Calculated properties

InSnSb in P3m1 | SevenNet-l3i5 (machine-learned potential) | volume per atom: 30.9 A^3/atom
trifluorophosphine sulfide in Pmn21, at 1.5 GPa | optPBE-vdW | volume per atom: 16.8 A^3/atom
Ag6AsPS8 in Pm, -0.8% uniaxial strain along [100] | DFT (r2SCAN) | volume per atom: 22.0 A^3/atom
ZrTiAu8 in P4/m | EAM (force field) | volume per atom: 18.1 A^3/atom
ScInAlN3 in P-3m1 | PET-OMAD-S (machine-learned potential) | volume per atom: 10.6 A^3/atom
In3AsS3 in Cm, +1.5% uniaxial strain along [001] | DFT (r2SCAN) | volume per atom: 28.4 A^3/atom
hafnium(II) oxide in P-62m | LAK | volume per atom: 12.7 A^3/atom
CaCuN in P42/mmc | DFT (r2SCAN) | volume per atom: 15.2 A^3/atom
beryllium telluride in P42/mnm, -1% uniaxial strain along [110] | r²SCAN+D4 | volume per atom: 23.4 A^3/atom
CaCoOS in Cmc21 | DFT (r2SCAN) | volume per atom: 16.6 A^3/atom
ScPdGa in P-6m2 | HSE12 | volume per atom: 17.5 A^3/atom
PbSi3Ge4 in R3m | DFT (r2SCAN) | volume per atom: 23.6 A^3/atom